Compound, Symmetry, Theory, Remark, Result, measured
rock-salt SrO, Fm-3m, revPBE+D3, -, frequency of the highest optical mode at Γ with LO–TO splitting 461 cm-1; LO phonon frequency at Γ 461 cm-1, "zone-centre LO phonon 487 cm⁻¹ (approximate, from high-frequency cut-off, second-order Raman)"
rock-salt NaCl, -, r2SCAN+D3, -, frequency of the highest optical mode at Γ with LO–TO splitting 270 cm-1; LO phonon frequency at Γ 270 cm-1, "zone-centre LO phonon 264 cm⁻¹ (rock-salt, single crystal, from assignment of second-order Raman spectra)"
β-K2CrO4, -, r2SCAN meta-GGA, -, frequency of the highest optical mode at Γ with LO–TO splitting 992 cm-1, -
Cs2SnI6, Fm-3m, DFT-LDA, "the same as without the splitting, since it is a metal in LDA", frequency of the highest optical mode at Γ with LO–TO splitting 162 cm-1, -